DFT results

the transition state in the aqueous cleavage of the Si-C bond of Si(OH)3-CH2CH2SiH3 (a cluster model of SiC or SiCO) by HF2⁻, 3 further explicit waters, etchant at 1 mol/L, direct path with no adduct; at this point: Si-F forms, Si-C breaks and H transfer | B3LYP-D4/C-PCM | Si–C distance to the leaving group 2.098 Å | imaginary frequency (absolute value) 1098 cm-1 | d(Si–F) of the forming bond 1.727 Å | attack angle relative to the bond to the leaving group 84 °
the second transition state in the aqueous cleavage of the Si-C bond of Si(OH)3-CH2OH (a cluster model of a low-k film, as made or after a plasma) by OH⁻, 3 further explicit waters, etchant at 1 mol/L, associative path; at this point: Si-C breaks and H transfer | B3LYP-D4/C-PCM | Si–C distance to the leaving group 2.738 Å | imaginary frequency (absolute value) 345 cm-1
gaseous Si(CF3)Cl⁻, doublet, anion of: chloro(trifluoromethyl)silicon | ωB97X-D3(BJ) | Si-C internuclear distance 1.993 Å | Si-Cl internuclear distance 2.197 Å | C-Si-Cl bond angle 94 °
second intermediate in the aqueous cleavage of the Si-C bond of SiF3-CH3 (a cluster model of a low-k organosilicate) by HF2⁻, 2 further explicit waters, etchant at 1 mol/L, associative path; at this point: adduct | B3LYP-D4/C-PCM | Si–C distance to the leaving group 1.910 Å